Simulation summary

gaseous Si(NH2)4⁺, doublet, cation of: tetraaminosilane; ωB97X-D3(BJ); min. Si-N distance (centre to ligand): 1.668 angstrom; longest Si–N distance from the central atom to a ligand: 1.756 angstrom; N-Si-N bond angle (min.): 89 °; maximum bond angle θ(N-Si-N): 118 °
gaseous Si(NMe2)3(NSi2H6), NSi2H6: disilylamido; PBE0-D3(BJ); shortest Si–N bond distance between the central atom and a ligand: 1.716 angstrom; longest Si–N coordination distance at the Si center: 1.737 angstrom; IAO atomic charge at the Si center: 1.49 e; q(Si) of the central atom from Bader analysis: 3.16 e
Si3N4 in P6_3/m, hexagonal, β-Si3N4 type, [2-1-13] tension, other stress components relaxed; r2SCAN; min. Si-N distance at max. stress (neighbors defined at zero strain): 1.73 angstrom; largest separation of initially neighbouring silicon and nitrogen atoms at the highest stress reached: 1.87 angstrom
gaseous Si(NMe2)3(dmp), dmp: 3-dimethylaminopropyl; PBE0-D3(BJ); shortest Si–N bond distance between the central atom and a ligand: 1.729 angstrom; longest Si–N coordination distance at the Si center: 4.727 angstrom; interatomic distance between the central silicon atom and the carbon atom of the ligand: 1.872 angstrom; IAO atomic charge at the Si center: 1.41 e; q(Si) of the central atom from Bader analysis: 3.07 e
gaseous Si(NMe2)2(OiPr)⁻, singlet, anion of: bis(dimethylamido)(isopropoxo)silicon; ωB97X-D3(BJ); min. Si-N distance (centre to ligand): 1.799 angstrom; longest Si–N distance from the central atom to a ligand: 1.830 angstrom; Si–O interatomic distance: 1.752 angstrom; θ_N-Si-N: 97 °; smallest N–Si–O valence angle: 93 °; ∠(N–Si–O)_max: 103 °